Relaxed structures from a DFT study of interstitial H near the interface of HfO2 on Si(001)

They can include metastable forms and reference structures, such as a clean host or a free molecule. Learned potentials proposed many of the starting structures, and made any amorphous part.

A periodic cell (H5Hf39O90Si104, charge +1), relaxed in r2SCAN:
238
Lattice="10.8885 0 0 0 10.8885 0 -0.3885 -0.5417 31.6355" pbc="T T T"
O 1.597 9.448 0.047
O 6.703 9.712 0.212
O 1.229 4.179 0.288
Si 0.34 10.465 0.322
Si 7.663 8.369 0.398
Si 2.425 3.082 0.554
Si 0.019 5.229 0.637
Si 5.548 10.833 0.591
Si 5.871 4.983 0.72
Si 2.56 8.268 0.67
Si 7.53 3.234 0.786
Si 9.605 9.233 1.532
Si 1.266 1.324 1.694
Si 4.009 4.131 1.927
Si 1.223 6.809 1.923
Si 6.723 6.805 1.917
Si 4.032 9.568 1.91
Si 6.593 1.486 2
Si 9.367 4.086 1.965
H 8.848 10.479 2.199
Si 2.607 0.047 3.192
Si 10.777 2.643 3.163
Si 2.634 5.487 3.259
Si 8.092 5.509 3.328
Si 10.743 8.141 3.275
Si 5.327 8.151 3.253
Si 7.915 0.214 3.42
Si 5.224 2.762 3.379
Si 1.248 4.056 4.541
Si 6.67 4.131 4.638
Si 3.951 6.836 4.645
Si 6.691 9.494 4.613
Si 1.23 9.572 4.562
Si 3.904 1.352 4.666
Si 9.471 1.398 4.665
Si 9.427 6.823 4.693
Si 5.319 -0.004 5.965
Si 10.772 -0.014 5.994
Si 2.562 2.735 5.987
Si 8.034 2.748 5.977
Si 10.804 5.418 5.956
Si 5.304 5.469 6.003
Si 2.565 8.195 5.956
Si 8.055 8.187 6.007
Si 1.216 1.372 7.34
Si 6.677 1.359 7.332
Si 3.94 4.087 7.347
Si 9.417 4.095 7.32
Si 1.242 6.799 7.335
Si 6.673 6.832 7.339
Si 3.947 9.525 7.316
Si 9.4 9.537 7.367
Si 2.592 0.006 8.659
Si 8.023 0 8.715
Si 5.306 2.714 8.693
Si 10.746 2.727 8.69
Si 2.59 5.445 8.718
Si 8.047 5.459 8.656
Si 10.751 8.148 8.699
Si 5.292 8.167 8.686
Si 3.919 1.349 10.045
Si 9.392 1.377 10.048
Si 6.69 4.107 10.005
Si 1.246 9.526 10.017
Si 1.211 4.072 10.068
Si 3.965 6.801 10.067
Si 9.386 6.784 10.06
Si 6.631 9.519 10.059
Si -0.105 0.011 11.362
Si 5.251 -0.014 11.412
Si 2.567 2.698 11.424
Si 8.041 2.77 11.373
Si 5.33 5.417 11.402
Si 10.745 5.429 11.435
Si 7.968 8.109 11.392
Si 2.588 8.171 11.391
Si 6.6 1.45 12.649
Si 9.377 9.517 12.607
Si 3.96 4.054 12.749
Si 1.263 6.79 12.747
Si 1.213 1.342 12.816
Si 9.385 4.077 12.818
Si 6.643 6.744 12.831
Si 3.902 9.503 12.812
Si 8.002 0.063 13.823
Si 10.704 8.162 13.972
Si 2.663 5.43 14.114
Si 2.557 -0.017 14.209
Si -0.113 2.738 14.188
Si 5.286 2.71 14.154
Si 8.009 5.378 14.225
Si 5.231 8.095 14.16
Si 6.693 9.607 15.156
Si 9.245 1.337 15.316
Si 9.481 6.776 15.419
Si 1.133 9.431 15.44
Si 1.324 4.104 15.527
Si 3.973 1.315 15.577
Si 6.608 4.029 15.626
Si 3.933 6.738 15.658
Si 8.111 8.341 16.431
Si 10.327 10.603 16.55
Si 0.349 5.879 16.721
Si 1.99 7.633 16.671
Si 5.556 -0.013 16.754
Si 7.686 2.295 16.811
Si 2.915 2.967 16.9
Si 5.146 5.205 17.108
O 9.18 9.485 17.19
O 6.638 1.107 17.343
O 6.968 7.644 17.313
O 4.033 4.021 17.587
O 10.574 0.431 18.012
H 8.383 2.839 18.001
O 4.993 9.882 17.951
H 2.155 8.074 18.073
O -0.014 5.418 18.225
O 2.358 2.325 18.3
O 5.738 5.757 18.534
Hf 5.961 7.99 19.022
Hf 9.213 10.217 19.286
Hf 0.974 1.383 19.442
O 7.702 8.971 19.389
O 1.646 10.275 19.514
O 3.888 7.863 19.554
Hf 3.647 9.972 19.676
O 10.556 2.826 19.767
O 8.549 6.141 19.816
O 8.064 0.879 19.858
O 4.296 1.036 19.917
Hf 10.084 4.846 19.943
O 5.946 2.994 19.99
Hf 3.913 3.148 20.154
O 10.101 8.721 20.266
Hf 6.802 4.944 20.41
O 2.449 4.53 20.456
O 8.473 3.76 20.618
O 5.462 9.703 20.594
Hf 6.22 0.881 20.736
O 6.497 7.129 20.746
O 10.465 0.36 20.768
O 4.785 5.037 21.016
O 2.059 1.942 21.053
Hf 3.302 6.583 21.098
Hf 8.374 7.831 21.148
Hf 9.181 1.998 21.347
Hf 0.83 9.548 21.441
O 0.319 5.251 21.517
O 1.488 7.617 21.549
O 2.919 10.05 21.611
O 7.596 9.873 21.867
O 7.282 1.931 22.139
O 4.031 2.85 22.201
Hf 1.63 3.776 22.249
O 4.379 7.638 22.294
O 9.103 6.313 22.386
O -0.255 2.798 22.539
O 6.869 4.926 22.458
O 5.233 0.449 22.613
Hf 3.195 0.858 22.696
Hf 5.673 9.068 22.702
O 10.132 8.698 22.806
O 3.007 5.394 22.901
Hf 0.125 6.732 22.968
Hf 4.994 4.488 23.183
O 7.39 7.942 23.24
O 1.017 -0.315 23.258
O 9.173 0.755 23.384
O 2.011 2.218 23.649
Hf 8.59 9.73 23.688
Hf 6.776 1.474 24.048
O 0.825 5.003 24.023
Hf 7.793 5.982 23.983
Hf 0.181 1.443 24.057
O 1.603 7.681 24.312
O 3.277 -0.27 24.448
O 6.008 3.236 24.358
O 6.629 10.34 24.425
O 5.677 5.965 24.474
O 4.935 8.553 24.703
O 9.892 6.624 24.806
Hf 2.585 5.933 24.901
O 3.635 4.182 25.061
O 8.506 4.389 25.17
Hf 1.626 9.55 25.179
O 0.21 2.82 25.511
O 5.103 1.337 25.555
O 7.969 1.492 25.742
Hf 10.465 4.758 25.725
O 8.824 9.58 25.678
O 0.711 0.369 25.771
O 7.599 6.984 25.842
Hf 4.799 10.259 25.809
Hf 5.616 7.218 26.056
Hf 4.327 2.955 26.409
O 1.367 5.565 26.494
O 3.608 6.767 26.465
Hf 9.366 7.73 26.528
O 0.312 8.678 26.676
O 3.062 9.405 26.689
Hf 7.742 3.279 26.809
O 5.879 4.173 26.872
O 6.191 9.169 27.003
Hf 7.985 -0.125 27.26
Hf 0.443 1.797 27.328
O 2.455 2.658 27.336
O 9.726 3.347 27.326
O 9.874 5.957 27.484
O 9.801 0.447 27.837
O 4.453 0.308 27.91
O 7.095 1.711 27.998
Hf 2.228 6.559 28.052
O 5.995 6.731 28.1
O 8.868 8.843 28.193
O 1.415 0.164 28.503
Hf -0.102 9.666 28.617
Hf 3.067 9.85 28.625
O 4.689 2.933 28.75
O 7.781 4.339 28.709
O 3.607 5.253 28.692
Hf 5.792 4.871 28.857
O 1.637 8.368 28.904
Hf 10.019 4.579 28.995
O 6.954 -0.445 29.117
O 0.469 2.916 29.084
Hf 6.393 8.488 29.095
Hf 5.613 1.141 29.247
Hf 2.447 3.566 29.159
O 1.132 5.297 29.169
O 4.475 8.678 29.427
O 7.408 7.377 30.496
O 10.266 10.181 30.482
O 2.752 2.392 30.744
O 5.38 4.844 30.797
O 4.755 0.235 30.884
O 9.764 5.102 30.91
H 7.358 2.26 30.978
H 2.841 6.983 31.202

A periodic cell (H5Hf39O90Si104, charge -1), relaxed in r2SCAN:
238
Lattice="10.8885 0 0 0 10.8885 0 -0.3885 -0.5417 31.6355" pbc="T T T"
O 1.29 9.291 0.191
O 1.192 4.138 0.276
Si 7.559 8.392 0.322
H 8.392 0.169 0.428
Si 0.209 10.506 0.379
Si 5.264 10.653 0.401
Si 2.425 3.088 0.553
Si 7.409 3.152 0.735
Si 5.836 4.982 0.739
Si -0.008 5.189 0.675
Si 2.346 8.167 0.741
Si 9.05 9.929 1.311
Si 1.277 1.307 1.698
Si 6.475 1.306 1.8
Si 9.291 4 1.904
Si 3.968 4.136 1.945
Si 6.734 6.794 1.903
Si 3.883 9.47 1.91
Si 1.075 6.747 2.054
Si 7.935 -0.008 3.136
Si 10.72 2.582 3.135
Si 10.5 8.227 3.119
Si 2.528 -0.018 3.221
Si 5.286 8.102 3.227
Si 5.179 2.639 3.261
Si 2.563 5.436 3.291
Si 8.073 5.454 3.306
Si 9.344 1.28 4.536
Si 1.184 3.985 4.54
Si 1.109 9.447 4.503
Si 3.873 1.289 4.64
Si 6.625 4.031 4.553
Si 3.911 6.786 4.63
Si 9.435 6.8 4.638
Si 6.665 9.476 4.551
Si 5.293 -0.07 5.931
Si 10.694 -0.075 5.91
Si 8.005 2.67 5.905
Si 5.272 5.385 5.945
Si 10.75 5.369 5.938
Si 8.001 8.117 5.942
Si 2.515 8.158 5.92
Si 2.517 2.662 5.962
Si 1.149 1.296 7.288
Si 6.645 1.307 7.29
Si 3.899 4.03 7.311
Si 9.367 4.023 7.277
Si 1.208 6.747 7.303
Si 6.636 6.764 7.29
Si 3.908 9.476 7.282
Si 9.345 9.477 7.312
Si 2.547 -0.047 8.622
Si 8.014 5.402 8.619
Si 5.259 8.111 8.644
Si 7.991 -0.051 8.678
Si 5.276 2.665 8.657
Si 10.707 2.67 8.653
Si 2.559 5.398 8.688
Si 10.713 8.106 8.657
Si 3.885 1.301 10.007
Si 9.363 1.325 10.023
Si 1.179 4.021 10.033
Si 6.659 4.059 9.979
Si 9.356 6.735 10.022
Si 3.938 6.755 10.041
Si 1.212 9.478 9.99
Si 6.602 9.468 10.024
Si -0.126 -0.03 11.344
Si 5.227 -0.055 11.381
Si 2.545 2.659 11.396
Si 8.019 2.73 11.35
Si 5.309 5.378 11.382
Si 10.724 5.391 11.405
Si 2.566 8.132 11.369
Si 7.95 8.07 11.364
Si 6.582 1.41 12.63
Si 9.358 9.475 12.592
Si 3.938 4.017 12.729
Si 1.243 6.754 12.728
Si 1.198 1.307 12.797
Si 9.367 4.043 12.797
Si 6.628 6.712 12.811
Si 3.884 9.469 12.793
Si 7.992 0.031 13.811
Si 10.694 8.134 13.965
Si 5.276 2.683 14.137
Si 2.651 5.402 14.099
Si 5.225 8.071 14.146
Si 2.548 -0.043 14.199
Si -0.12 2.713 14.171
Si 8.002 5.357 14.211
Si 6.689 9.582 15.157
Si 9.246 1.308 15.303
Si 9.474 6.754 15.42
Si 1.125 9.409 15.438
Si 1.316 4.083 15.521
Si 3.969 1.294 15.571
Si 6.6 4.012 15.612
Si 3.927 6.713 15.644
Si 8.121 8.335 16.441
Si 10.332 10.594 16.565
Si 0.344 5.857 16.725
Si 1.989 7.609 16.668
Si 5.563 -0.021 16.752
Si 7.692 2.284 16.79
Si 2.919 2.957 16.893
Si 5.151 5.198 17.111
O 9.185 9.479 17.208
O 6.648 1.098 17.334
O 6.985 7.643 17.335
O 4.038 4.011 17.58
O 10.588 0.426 18.026
H 8.394 2.828 17.979
O 5.011 9.887 17.965
H 2.169 8.034 18.074
O -0.009 5.414 18.238
O 2.35 2.323 18.287
O 5.737 5.755 18.538
Hf 5.98 8.004 19.038
Hf 9.226 10.238 19.317
O 7.721 8.985 19.405
Hf 0.995 1.405 19.464
O 1.679 10.303 19.54
O 3.916 7.9 19.578
Hf 3.685 10.011 19.707
O 10.573 2.845 19.78
O 8.086 0.91 19.889
O 4.333 1.076 19.924
O 8.583 6.154 19.85
O 5.98 3.022 20.039
Hf 10.121 4.865 19.982
Hf 3.942 3.184 20.199
O 10.118 8.753 20.311
O 2.488 4.575 20.477
Hf 6.838 4.964 20.453
O 5.5 9.743 20.621
O 8.51 3.782 20.666
O 6.525 7.135 20.749
O 10.489 0.386 20.786
Hf 6.247 0.92 20.78
O 2.088 1.984 21.064
O 4.823 5.074 21.052
Hf 3.344 6.633 21.14
Hf 8.388 7.859 21.181
Hf 9.215 2.016 21.392
O 0.362 5.294 21.548
Hf 0.867 9.595 21.479
O 1.53 7.661 21.57
O 2.961 10.08 21.632
O 7.651 9.9 21.881
O 7.319 1.95 22.199
O 4.043 2.904 22.231
Hf 1.68 3.83 22.289
O 4.434 7.683 22.327
O 9.156 6.365 22.421
O 6.915 4.948 22.5
O 5.248 0.489 22.637
O -0.214 2.848 22.553
Hf 3.205 0.884 22.742
Hf 5.715 9.131 22.756
O 3.041 5.458 22.932
O 10.21 8.759 22.865
Hf 0.182 6.784 23.006
O 1.092 -0.209 23.248
Hf 5.02 4.556 23.222
O 7.433 7.975 23.246
O 9.238 0.788 23.406
O 2.054 2.285 23.683
Hf 8.636 9.773 23.724
Hf 7.864 6.015 24.029
Hf 0.221 1.512 24.093
Hf 6.804 1.506 24.121
O 0.88 5.065 24.069
O 1.664 7.756 24.327
O 5.944 3.245 24.398
O 6.692 10.374 24.409
O 3.325 -0.22 24.483
O 5.764 6.004 24.512
O 4.989 8.61 24.744
O 9.959 6.679 24.845
Hf 2.629 6.026 24.97
O 3.687 4.283 25.09
O 8.571 4.438 25.243
Hf 1.667 9.605 25.252
O 0.271 2.899 25.537
O 5.169 1.336 25.629
O 8.849 9.64 25.715
O 0.748 0.439 25.783
O 8.008 1.54 25.784
Hf 10.554 4.847 25.794
O 7.685 7.068 25.839
Hf 4.782 10.282 25.906
Hf 5.708 7.274 26.091
Hf 4.436 3.029 26.39
O 3.701 6.867 26.479
O 1.449 5.715 26.575
Hf 9.438 7.798 26.582
O 0.359 8.753 26.675
O 3.048 9.522 26.769
Hf 7.863 3.295 26.903
O 6.005 4.18 26.908
O 6.215 9.186 27.056
Hf 8.037 -0.136 27.348
O 2.565 2.726 27.333
Hf 0.527 1.87 27.356
O 9.843 3.439 27.38
O 9.927 6.037 27.535
O 9.84 0.558 27.845
O 4.529 0.304 27.957
O 7.138 1.689 28.066
O 6.143 6.721 28.095
Hf 2.47 6.742 28.171
O 8.958 8.95 28.215
O 1.48 0.272 28.494
O 3.758 5.283 28.653
Hf -0.039 9.771 28.662
O 4.785 2.942 28.78
O 7.875 4.324 28.773
Hf 3.111 9.97 28.82
Hf 5.915 4.885 28.91
Hf 10.198 4.68 29.05
O 1.611 8.512 28.991
O 0.603 3.013 29.093
O 4.219 8.29 29.088
O 6.914 -0.493 29.199
Hf 2.578 3.64 29.16
O 1.295 5.413 29.2
Hf 6.232 8.455 29.18
Hf 5.668 1.153 29.306
O 7.41 7.338 30.431
O 10.384 10.342 30.477
O 4.338 -0.124 30.585
O 2.815 2.449 30.756
O 5.365 4.874 30.811
H 7.201 2.287 30.876
O 9.823 5.155 30.926
H 2.628 6.961 31.218
O 5.858 8.873 31.473

A periodic cell (H5Hf39O90Si104, net moment 1 μB), relaxed in r2SCAN:
238
Lattice="10.8885 0 0 0 10.8885 0 -0.3885 -0.5417 31.6355" pbc="T T T"
O 1.461 9.349 0.131
O 1.188 4.144 0.279
Si 7.611 8.389 0.35
Si 0.283 10.459 0.363
Si 5.339 10.698 0.417
Si 2.415 3.085 0.539
Si 10.866 5.19 0.647
H 8.826 0.071 0.663
Si 7.441 3.163 0.743
Si 5.837 4.973 0.721
Si 2.461 8.184 0.705
Si 9.23 9.696 1.518
Si 1.261 1.313 1.686
Si 6.518 1.325 1.847
Si 9.302 4.02 1.918
Si 3.972 4.124 1.93
Si 6.712 6.796 1.891
Si 3.949 9.495 1.912
Si 1.126 6.763 1.962
Si 10.72 2.592 3.138
Si 2.563 0.015 3.19
Si 7.963 -0.019 3.171
Si 5.303 8.116 3.245
Si 10.635 8.188 3.192
Si 5.205 2.662 3.278
Si 2.573 5.451 3.273
Si 8.059 5.47 3.293
Si 1.183 4.013 4.526
Si 1.157 9.53 4.528
Si 3.876 1.323 4.638
Si 9.349 1.305 4.55
Si 6.627 4.063 4.568
Si 3.909 6.805 4.625
Si 9.386 6.824 4.64
Si 6.655 9.499 4.576
Si 5.282 -0.038 5.94
Si 10.696 -0.034 5.931
Si 8.001 2.695 5.912
Si 10.755 5.405 5.922
Si 2.52 8.171 5.925
Si 2.519 2.698 5.958
Si 5.267 5.413 5.952
Si 7.993 8.159 5.966
Si 1.158 1.335 7.295
Si 6.641 1.333 7.297
Si 3.899 4.055 7.316
Si 9.364 4.059 7.268
Si 1.201 6.774 7.306
Si 6.63 6.788 7.297
Si 3.902 9.504 7.288
Si 9.353 9.505 7.326
Si 2.543 -0.019 8.629
Si 10.707 2.707 8.65
Si 8.01 5.427 8.622
Si 5.253 8.136 8.648
Si 7.989 -0.024 8.682
Si 5.273 2.688 8.664
Si 2.556 5.422 8.689
Si 10.712 8.129 8.668
Si 3.883 1.325 10.013
Si 9.36 1.355 10.019
Si 1.176 4.048 10.037
Si 6.656 4.083 9.982
Si 3.933 6.779 10.042
Si 9.351 6.757 10.027
Si 1.21 9.503 9.996
Si 6.598 9.492 10.025
Si -0.133 -0.005 11.343
Si 5.223 -0.034 11.384
Si 2.54 2.68 11.399
Si 8.015 2.752 11.351
Si 5.303 5.4 11.382
Si 10.719 5.412 11.409
Si 7.942 8.091 11.365
Si 2.561 8.154 11.371
Si 6.578 1.429 12.63
Si 9.351 9.498 12.59
Si 3.934 4.036 12.729
Si 1.239 6.773 12.729
Si 1.192 1.326 12.798
Si 9.363 4.061 12.798
Si 6.622 6.731 12.812
Si 3.88 9.487 12.794
Si 7.985 0.048 13.811
Si 10.687 8.151 13.961
Si 5.269 2.698 14.136
Si 2.645 5.417 14.1
Si 5.217 8.086 14.147
Si 2.541 -0.028 14.197
Si -0.128 2.729 14.173
Si 7.995 5.372 14.21
Si 6.682 9.596 15.153
Si 9.237 1.323 15.305
Si 9.468 6.767 15.415
Si 1.119 9.421 15.433
Si 1.311 4.094 15.52
Si 3.962 1.305 15.568
Si 6.594 4.024 15.61
Si 3.921 6.726 15.645
Si 8.111 8.343 16.434
Si 10.324 10.602 16.558
Si 0.338 5.868 16.721
Si 1.982 7.622 16.665
Si 5.553 -0.014 16.75
Si 7.681 2.294 16.793
Si 2.912 2.964 16.893
Si 5.143 5.205 17.108
O 9.177 9.486 17.199
O 6.635 1.108 17.333
O 6.973 7.647 17.323
O 4.031 4.018 17.576
O 10.583 0.429 18.02
H 8.38 2.841 17.982
O 5.002 9.889 17.959
H 2.159 8.054 18.069
O -0.015 5.417 18.231
O 2.35 2.325 18.289
O 5.735 5.757 18.534
Hf 5.973 8 19.032
Hf 9.223 10.232 19.306
O 7.716 8.98 19.398
Hf 0.99 1.398 19.458
O 1.67 10.295 19.532
O 3.907 7.89 19.57
Hf 3.674 10 19.697
O 10.569 2.84 19.779
O 8.572 6.149 19.837
O 8.081 0.901 19.878
O 4.324 1.063 19.923
O 5.971 3.013 20.022
Hf 10.11 4.859 19.97
Hf 3.936 3.171 20.19
O 10.114 8.743 20.296
Hf 6.828 4.957 20.438
O 2.479 4.56 20.474
O 5.49 9.73 20.613
O 8.5 3.776 20.655
O 6.516 7.13 20.745
O 10.483 0.378 20.78
Hf 6.241 0.905 20.765
O 4.814 5.062 21.044
O 2.082 1.97 21.063
Hf 3.336 6.619 21.129
Hf 8.384 7.85 21.167
Hf 9.207 2.01 21.38
O 0.351 5.279 21.54
Hf 0.858 9.58 21.469
O 1.521 7.647 21.566
O 2.95 10.071 21.626
O 7.635 9.893 21.874
O 7.307 1.944 22.181
O 4.045 2.884 22.226
Hf 1.666 3.812 22.278
O 4.419 7.672 22.321
O 9.143 6.348 22.406
O 6.902 4.939 22.488
O 5.245 0.473 22.633
O -0.223 2.83 22.553
Hf 3.202 0.872 22.732
Hf 5.705 9.114 22.741
O 10.19 8.739 22.844
O 3.036 5.439 22.923
Hf 0.166 6.769 22.992
Hf 5.015 4.532 23.212
O 7.422 7.964 23.239
O 1.076 -0.242 23.255
O 9.224 0.776 23.394
O 2.045 2.262 23.675
Hf 8.626 9.76 23.709
Hf 7.843 6.007 24.009
Hf 0.213 1.486 24.083
Hf 6.791 1.491 24.095
O 0.87 5.047 24.055
O 1.647 7.736 24.329
O 5.968 3.244 24.4
O 6.682 10.358 24.414
O 3.313 -0.245 24.479
O 5.737 5.993 24.503
O 4.978 8.593 24.742
O 9.942 6.66 24.83
Hf 2.623 6.002 24.943
O 3.67 4.251 25.079
O 8.555 4.421 25.212
Hf 1.667 9.586 25.246
O 0.261 2.869 25.533
O 5.145 1.331 25.597
O 8.863 9.622 25.7
O 0.735 0.408 25.786
O 8.001 1.519 25.765
Hf 10.529 4.813 25.765
O 7.662 7.044 25.832
Hf 4.788 10.272 25.889
Hf 5.686 7.257 26.085
Hf 4.405 3.005 26.386
O 1.425 5.672 26.546
O 3.675 6.839 26.477
Hf 9.415 7.774 26.561
O 0.356 8.713 26.699
O 3.058 9.499 26.772
Hf 7.822 3.288 26.856
O 5.962 4.184 26.894
O 6.233 9.193 27.044
Hf 8.025 -0.136 27.315
O 2.533 2.703 27.331
Hf 0.501 1.838 27.352
O 9.8 3.396 27.357
O 9.907 6.002 27.509
O 4.514 0.315 27.941
O 9.832 0.514 27.854
O 7.116 1.697 28.028
Hf 2.373 6.682 28.119
O 6.131 6.725 28.097
O 8.922 8.911 28.203
O 1.458 0.234 28.521
Hf -0.044 9.724 28.64
O 7.847 4.323 28.744
O 3.706 5.287 28.669
O 4.754 2.947 28.769
Hf 3.129 9.94 28.803
Hf 5.88 4.886 28.882
Hf 10.124 4.638 29.018
O 1.648 8.468 28.976
O 0.558 2.984 29.087
Hf 2.535 3.625 29.147
O 6.94 -0.459 29.19
O 1.232 5.378 29.182
O 4.346 8.402 29.197
Hf 6.333 8.471 29.165
Hf 5.652 1.161 29.279
O 7.468 7.348 30.465
O 10.319 10.211 30.489
O 4.405 -0.05 30.633
O 2.792 2.442 30.745
O 5.375 4.863 30.8
H 7.257 2.282 30.898
O 9.782 5.125 30.909
H 2.748 6.94 31.213
O 6.01 8.97 31.538

A periodic cell (H5Hf39O90Si104, net moment 1 μB), relaxed in r2SCAN:
238
Lattice="10.8885 0 0 0 10.8885 0 -0.3885 -0.5417 31.6355" pbc="T T T"
H 0.085 0.983 0.063
O 6.624 9.699 0.093
Si 0.016 10.377 0.133
O 1.274 4.253 0.295
O 1.542 9.782 0.273
Si 7.708 8.462 0.449
Si 2.463 3.162 0.622
Si 0.034 5.275 0.647
Si 5.542 10.862 0.571
Si 5.932 5.031 0.74
Si 2.465 8.481 0.708
Si 7.573 3.263 0.8
Si 9.412 9.546 1.757
Si 1.21 6.902 1.905
Si 6.758 6.866 1.927
Si 4.05 9.633 1.949
Si 6.677 1.465 1.979
Si 1.427 1.557 1.997
Si 9.402 4.134 1.998
Si 4.071 4.197 1.951
Si 8.137 0.077 3.188
Si 2.651 5.573 3.243
Si 10.72 8.235 3.239
Si 2.674 0.093 3.301
Si 10.795 2.758 3.296
Si 8.119 5.567 3.345
Si 5.366 8.21 3.275
Si 5.292 2.764 3.353
Si 9.439 1.395 4.636
Si 1.282 4.177 4.596
Si 6.7 4.161 4.635
Si 3.974 6.894 4.65
Si 1.232 9.601 4.582
Si 6.757 9.604 4.573
Si 3.977 1.417 4.721
Si 9.457 6.902 4.697
Si 5.386 0.038 5.982
Si 10.778 0.04 5.992
Si 2.593 2.802 5.999
Si 8.061 2.77 5.971
Si -0.065 5.513 5.995
Si 5.323 5.504 5.994
Si 2.586 8.242 5.971
Si 8.059 8.253 5.993
Si 1.234 1.421 7.333
Si 9.434 4.135 7.311
Si 6.692 6.877 7.327
Si 3.98 9.578 7.313
Si 6.711 1.407 7.358
Si 3.966 4.139 7.365
Si 1.266 6.867 7.372
Si 9.415 9.581 7.37
Si 8.062 5.497 8.649
Si 2.609 0.049 8.654
Si 8.048 0.039 8.731
Si 5.325 2.754 8.707
Si 10.763 2.77 8.688
Si 2.607 5.488 8.735
Si 5.307 8.203 8.684
Si 10.761 8.204 8.719
Si 3.932 1.385 10.05
Si 6.708 4.147 10.012
Si 1.264 9.575 10.026
Si 9.416 1.416 10.056
Si 1.226 4.106 10.075
Si 3.985 6.842 10.078
Si 9.397 6.818 10.062
Si 6.647 9.551 10.062
Si -0.09 0.049 11.375
Si 5.259 0.012 11.414
Si 2.576 2.727 11.432
Si 8.053 2.801 11.377
Si 5.343 5.448 11.411
Si -0.136 5.458 11.439
Si 7.977 8.137 11.399
Si 2.596 8.204 11.396
Si 9.388 9.543 12.612
Si 6.61 1.474 12.65
Si 1.224 1.372 12.83
Si 3.971 4.08 12.755
Si 9.393 4.102 12.824
Si 1.272 6.816 12.75
Si 6.653 6.77 12.842
Si 3.91 9.529 12.819
Si 8.005 0.082 13.828
Si 10.708 8.179 13.978
Si 2.666 5.449 14.121
Si 2.56 0.001 14.217
Si 5.29 2.725 14.157
Si -0.112 2.76 14.199
Si 8.014 5.395 14.234
Si 5.231 8.113 14.166
Si 6.695 9.623 15.16
Si 9.247 1.352 15.325
Si 9.488 6.787 15.427
Si 1.137 9.444 15.447
Si 1.328 4.12 15.537
Si 3.977 1.327 15.584
Si 6.612 4.038 15.632
Si 3.935 6.753 15.668
Si 8.104 8.343 16.429
Si 10.324 -0.28 16.549
Si 0.35 5.887 16.737
Si 1.99 7.644 16.681
Si 5.554 -0.007 16.762
Si 7.683 2.301 16.822
Si 2.911 2.97 16.909
Si 5.142 5.205 17.109
O 9.175 9.489 17.189
O 6.96 7.643 17.307
O 6.636 1.112 17.354
O 4.028 4.025 17.595
O 10.568 0.428 18.016
H 8.377 2.843 18.016
O 4.987 9.881 17.955
H 2.151 8.087 18.083
O -0.011 5.412 18.238
O 2.36 2.317 18.31
O 5.739 5.748 18.537
Hf 5.955 7.967 19.024
Hf 9.21 10.197 19.281
Hf 0.973 1.36 19.445
O 7.697 8.95 19.387
O 1.638 10.252 19.509
O 3.879 7.833 19.555
Hf 3.636 9.941 19.674
O 10.553 2.802 19.777
O 8.539 6.113 19.802
O 8.062 0.856 19.857
O 4.289 1.005 19.932
Hf 10.076 4.82 19.947
O 5.939 2.969 19.987
Hf 3.908 3.119 20.163
O 10.099 8.692 20.248
Hf 6.792 4.915 20.406
O 2.439 4.495 20.466
O 8.467 3.734 20.629
O 5.447 9.666 20.595
Hf 6.219 0.834 20.738
O 6.493 7.101 20.744
O 10.461 0.331 20.768
O 4.774 5.008 21.014
O 2.05 1.906 21.062
Hf 3.293 6.549 21.103
Hf 8.373 7.802 21.141
Hf 9.177 1.967 21.357
Hf 0.816 9.511 21.441
O 0.312 5.211 21.523
O 1.476 7.58 21.55
O 2.899 10.02 21.609
O 7.574 9.85 21.855
O 7.272 1.893 22.135
O 4.018 2.819 22.21
Hf 1.621 3.736 22.261
O 4.367 7.607 22.295
O 6.849 4.899 22.45
O 9.087 6.268 22.367
O 5.222 0.412 22.613
O -0.261 2.758 22.557
Hf 3.189 0.825 22.693
Hf 5.663 9.033 22.712
O 10.106 8.647 22.776
O 2.998 5.353 22.909
Hf 0.109 6.686 22.97
Hf 4.987 4.454 23.196
O 7.382 7.908 23.23
O 0.984 -0.373 23.274
O 9.173 0.723 23.364
O 1.997 2.167 23.658
Hf 8.582 9.703 23.671
Hf 6.76 1.443 24.046
O 0.814 4.951 24.026
Hf 7.773 5.939 23.971
Hf 0.171 1.395 24.078
O 6.037 3.22 24.342
O 1.584 7.631 24.317
O 3.252 -0.314 24.437
O 6.625 10.303 24.42
O 5.639 5.941 24.476
O 4.91 8.531 24.707
O 9.861 6.56 24.782
Hf 2.574 5.878 24.911
O 3.618 4.121 25.09
O 8.492 4.347 25.161
Hf 1.62 9.505 25.178
O 5.069 1.321 25.533
O 0.204 2.759 25.54
O 8.85 9.54 25.637
O 7.964 1.454 25.718
Hf 10.448 4.697 25.73
O 0.684 0.301 25.802
O 7.558 6.933 25.818
Hf 4.77 10.24 25.82
Hf 5.588 7.205 26.074
Hf 4.279 2.897 26.464
O 1.348 5.517 26.491
O 3.59 6.73 26.47
Hf 9.309 7.658 26.498
O 0.285 8.564 26.68
O 3.034 9.4 26.702
Hf 7.704 3.24 26.797
O 5.839 4.128 26.875
O 6.166 9.162 26.983
Hf 7.946 -0.187 27.234
O 9.692 3.288 27.33
Hf 0.392 1.736 27.376
O 2.408 2.598 27.387
O 9.837 5.9 27.463
O 4.413 0.308 27.894
O 9.756 0.374 27.871
O 7.05 1.668 27.955
Hf 2.211 6.509 28.056
O 6.009 6.712 28.118
O 8.721 8.776 28.086
Hf -0.111 9.539 28.522
O 1.346 0.09 28.585
O 7.754 4.299 28.697
O 3.579 5.209 28.713
Hf 3.07 9.816 28.669
O 4.662 2.906 28.767
Hf 5.768 4.849 28.864
O 1.669 8.316 28.892
Hf 9.972 4.538 29.005
O 6.939 -0.458 29.116
O 0.416 2.867 29.116
Hf 5.587 1.112 29.242
Hf 2.395 3.53 29.202
O 1.092 5.252 29.154
Hf 6.459 8.457 29.151
O 4.501 8.655 29.38
O 10.046 9.313 30.321
O 7.488 7.403 30.556
O 4.686 0.222 30.849
O 2.73 2.383 30.79
O 5.414 4.861 30.802
O 9.755 5.071 30.906
H 7.417 2.338 30.98
H 2.677 7.29 31.146
